Within mBEEF, the (10-10) facet of HfMg2Pt3 in P-3m1 (d_slab = 3.9 Å) (remark: doubtful: it includes the strain energy of another functional's geometry) is found to have an E_surf of 1.6 J/m^2.

The (001) surface of InGa2AlSe6 in C2/c (6.5 Å film) was studied in DFT-LDA (remark: doubtful: it includes the strain energy of another functional's geometry), where its E_surf equals 0.3 J/m^2.

Within mBEEF, the (101) surface of Ta4VMo in P4/mmm (12.1 Å film) (remark: doubtful: it includes the strain energy of another functional's geometry) is found to have an E_surf of 2.9 J/m^2.

Within GGA-PBEsol, the (10-10) facet of In2MgSc3 in P-3m1 (d_slab = 12.9 Å) is found to have an E_surf of 1.3 J/m^2.

Within vdW-DF2, the (010) surface of LaRu2B2 in Fddd (9.1 Å film) (remark: doubtful: it includes the strain energy of another functional's geometry) is found to have an E_surf of 1.5 J/m^2.

The (100) facet of MgSe5Zn4 in I-4 (d_slab = 9.0 Å) was studied in GGA-PBEsol, where its E_surf equals 0.8 J/m^2.

Within PET-OMat-S (machine-learned potential), the (11-20) facet of Ag2AlCuSc4 in R-3m (d_slab = 7.1 Å) is found to have an E_surf of 1.1 J/m^2.

The (10-11) surface of Ni2AuSn2Sb2 in R-3m (11.0 Å film) was studied in OFR2 (remark: doubtful: it includes the strain energy of another functional's geometry), where its E_surf equals 0.7 J/m^2.

Within r2SCAN meta-GGA, the (010) facet of Ga3NPSb in Cm (d_slab = 7.5 Å) is found to have an E_surf of 0.5 J/m^2.

The (100) surface of BaZn2Sb2 in P4/nmm (7.6 Å film) was studied in r2SCAN meta-GGA, where its E_surf equals 0.4 J/m^2.

The (110) facet of F3InTl in C2/m (d_slab = 16.7 Å) was studied in GGA-PBEsol, where its E_surf equals 0.2 J/m^2.

The (101) facet of BaC2Mn2 in I4/mmm (d_slab = 10.2 Å) was studied in GGA-PBEsol, where its E_surf equals 1.7 J/m^2.